Calculated properties

Crystal, Symmetry, Functional, Result
Sc₄FePd, "C2/c, monoclinic", r2SCAN meta-GGA, density of states at the Fermi level 0.70 per eV per atom
NaTlIBr, R3m, r²SCAN+rVV10, mh* (ab plane) 2.1 m_e; hole effective mass along c 0.48 m_e
NbMnGe, "P-62m, hexagonal", r²SCAN + SOC, magnetocrystalline anisotropy K -0.27 MJ/m³; magnetic anisotropy ΔE -0.079 meV per magnetic atom
Y₆CoZn₅, "Immm, orthorhombic", r2SCAN meta-GGA, density of states at the Fermi level 0.70 per eV per atom
Na₃La₂CeTe₆, "C2/m, monoclinic", HSE06 hybrid DFT, computed minimum direct band gap 2.25 eV
Mg₃NF₃, "Pm-3m, cubic", r2SCAN meta-GGA, electron DOS effective mass 0.41 m_e; conduction band effective density of states Nc at 300 K 6.7e+18 per cm³; mh* 2.3 m_e; hole DOS effective mass 4.2 m_e; effective density of states at the valence band edge at 300 K 2.1e+20 per cm³; splitting of the top two valence bands 0.00 eV
Zn₅Al₂, "P4/mbm, tetragonal", r2SCAN meta-GGA, shear modulus 21.2 GPa; E 58.1 GPa; transverse contraction ratio 0.37; mass density 5.70 g cm⁻³; B 70.8 GPa; universal anisotropic index 0.99
Ag6InBi, P-6m2, r2SCAN meta-GGA, computed band gap 0.00 eV